First-principles data

Crystal & Symmetry & System & Theory & Remark & Result \\
\hline
NiHfSi$_{2}$(100) & #31 & film thickness 3.8 Å & r2SCAN & - & density of states N(E) averaged over approximately E$_{F}$ ± 0.2 eV 0.355 states/eV per atom \\
WMo2 & - & (010) film, about 9 Å thick ({110} on the underlying cubic axes), with Ta for the outermost Mo & PBEsol & - & density of states N(E) averaged over approximately E$_{F}$ ± 0.2 eV 0.667 states/eV per atom \\
CoLaSi(100) & #129 & film thickness 10.1 Å & PBE & - & density of states N(E) averaged over approximately E$_{F}$ ± 0.2 eV 0.561 states/eV per atom; largest local spin magnetic moment μ$_{spin}$ 0.001 μ_B \\
ScSbSeTe$_{2}$ & #160 & ultrathin sheet, 2 monolayers & PBE+D3(BJ) & doubtful & density of states N(E) averaged over approximately E$_{F}$ ± 0.2 eV 0.225 states/eV per atom \\
Hf$_{2}$CN(10-10) & #164 & film thickness 5.5 Å & PBE & - & density of states N(E) averaged over approximately E$_{F}$ ± 0.2 eV 0.735 states/eV per atom \\
WGeSi(001) & #12 & film thickness 12.2 Å & PBE & - & density of states N(E) averaged over approximately E$_{F}$ ± 0.2 eV 0.437 states/eV per atom \\
CSi$_{2}$(110) & #74 & film thickness 7.6 Å & PBE & - & density of states N(E) averaged over approximately E$_{F}$ ± 0.2 eV 0.203 states/eV per atom \\
Zr$_{2}$HfN$_{3}$(010) & #71 & film thickness 4.5 Å & r2SCAN & - & density of states N(E) averaged over approximately E$_{F}$ ± 0.2 eV 0.398 states/eV per atom \\
ZrSi2-type HfGe$_{2}$(001) & - & film thickness 9.4 Å & MS2 & doubtful & density of states N(E) averaged over approximately E$_{F}$ ± 0.2 eV 0.328 states/eV per atom \\
orthorhombic LaTiO3 & Pnma & (001) surface, 11.0 Å film & PBEsol & - & density of states N(E) averaged over approximately E$_{F}$ ± 0.2 eV 0.408 states/eV per atom \\
Sn$_{2}$LiAs$_{2}$ & #166 & - & PBEsol & - & density of states N(E) averaged over approximately E$_{F}$ ± 0.2 eV 0.302 states/eV per atom \\
TiTaSi4 & F222 & - & PBEsol & - & density of states N(E) averaged over approximately E$_{F}$ ± 0.2 eV 0.253 states/eV per atom \\
NbSe$_{2}$ & #194 & ultrathin sheet, 4 monolayers & PBE+D3(BJ) & - & density of states N(E) averaged over approximately E$_{F}$ ± 0.2 eV 0.903 states/eV per atom \\
TaSiC$_{2}$ & #160 & - & PBE & - & density of states N(E) averaged over approximately E$_{F}$ ± 0.2 eV 0.370 states/eV per atom; mean Fermi speed 3.841 10⁵ m/s \\
Ru$_{2}$YSi$_{2}$(100) & #139 & film thickness 6.2 Å & r2SCAN & - & density of states N(E) averaged over approximately E$_{F}$ ± 0.2 eV 0.618 states/eV per atom \\
B2 NiAl & Pm-3m & (110) surface, 6.1 Å film & PBEsol & - & density of states N(E) averaged over approximately E$_{F}$ ± 0.2 eV 0.550 states/eV per atom \\